Computed values

## tetragonal LuTe5 (P4/nmm)
r2SCAN+rVV10 results
mean plasma frequency ω_p,∥ parallel to the layers: 8.50 eV